Calculated properties

| Formula | Symmetry | System | Functional | Result |
|---|---|---|---|---|
| HfVO4 | Cmmm | - | r²SCAN | calculated E_g 0.3 eV |
| HfZr2TiO8 | I-4 | - | r²SCAN | D_calc 6.758 g/cc; mean nearest-neighbour distance 1.973 angstrom; unit-cell parameter a 5.028 angstrom; cell length c 10.44 angstrom; average distance between Zr and its 4 nearest neighbours 2.126 angstrom; average distance between Ti and its 4 nearest neighbours 1.856 angstrom |
| Cd2InGa3O8 | R-3m | - | PBE0 | calculated maximum gap around the Fermi energy 3.507 eV; calculated energy gap between occupied and unoccupied states 3.507 eV |
| Ca2ZnN2(100) surface | I4/mmm | t_film = 8.9 Å | DFT-LDA | E_vac − E_F 3.5 eV |